Task: estimate the r²SCAN on HSE06 geometries result for interstitial Au in alpha-Al2O3 in R-3c (charge 0, spin 1/2, about C1 symmetry, nucleus: O with 3 Al at 1.80 to 1.90 Å and 1 Au at 2.19 Å, 2.19 Å from the atom with the most spin) (remark: this charge is never the stable one; in a test radical the isotropic part was over 25% off the all-electron value).
Answer: ¹⁷O isotropic hyperfine coupling constant -134 MHz and A_dip(¹⁷O) (A∥ = A_iso + 2A_dip) -21.6 MHz